Q: What does r²SCAN+rVV10 give for C₉H₆FNO₂ (P2₁/c, no. 14)?
A: The volume per atom is 9.5 Å3/atom.

Task: estimate the r²SCAN result for Zr10AlSnSb4 (I422).
Answer: DOS at EF with SOC 0.59 per eV per atom

Task: estimate the r²SCAN+rVV10 shifted to the HSE06 gap result for C₁₂H₉Cl₃INO (P1̄, no. 2).
Answer: static refractive index n(0) 1.82, ion-clamped dielectric constant 3.31, n(589 nm) 1.87, optical anisotropy Δn in the long-wavelength limit 0.240, double refraction for 589 nm light 0.270 and νd 22

Task: estimate the r²SCAN result for Li₃Ce₂AgS₆ (C2/m, no. 12).
Answer: Vzz at the Ag nucleus 2.38 ×10²¹ V/m² and asymmetry parameter of the electric field gradient at Ag 0.17

Q: What does r²SCAN give for Sc₂PtAu₆ (C2/m, no. 12)?
A: The DOS at EF with SOC is 0.37 per eV per atom.

Q: What does r²SCAN+U give for CrMoO4Cl (C2/m)?
A: The mean-field critical temperature is 39 K, the Curie–Weiss temperature is 6.5 K, the bandwidth of the spin-wave dispersion is 12 meV, the speed of the fastest magnons is 2.7 km s⁻¹ and the spin-wave velocity along the slowest direction is 0.06 km s⁻¹.

Q: What does r²SCAN shifted to the HSE06 gap give for Cu₂OF₂ (Fddd, no. 70)?
A: The static refractive index n(0) is 1.69, the ion-clamped dielectric constant is 2.87, the n(589 nm) is 1.74, the optical anisotropy Δn in the long-wavelength limit is 0.164, the double refraction for 589 nm light is 0.186 and the νd is 20.

Task: estimate the r²SCAN result for the 151Eu Mössbauer resonance in EuTeO₄ (P2, no. 3).
Answer: average isomer shift relative to EuF₃ -4.0 mm/s